DFT results

Q: What does rev-vdW-DF2//r2SCAN+rVV10 give for the reaction N-H* + Ta(NMe2)5 → N-Ta(NMe2)4* + HNMe2 (first ligand exchange) on β-Si3N4 (0001) surface with NH2 and NH densities of 6.0 and 6.0 nm⁻², respectively (1.50 nm² simulation cell) (remark: not checked against measurements; includes a rearrangement after desorption)?
A: The desorption energy of the gaseous product is -0.68 eV.

Q: What does r2SCAN+rVV10 give for the etch step (*O)SiF3 + HF(g) → *OH + SiF4(g) (HF breaking the last Si-O back bond, with a neighbouring group of the surface as the proton's relay; once the site has reacted with 1 HF) on amorphous SiO2 surface with 4.1 OH nm⁻² (starting geometry around one Si atom: Si-F bonds of 1.56, 1.57 and 1.57 Å, Si-O bond of 1.59 Å, in a cell of 1.45 nm²) (remark: not checked against measurements; a better way to the gas may need less; one patch of a glass that a learned potential made; one site of one small amorphous model; the surface is metastable, as it has a lower form)?
A: The desorption energy of the gaseous product is 0.37 eV.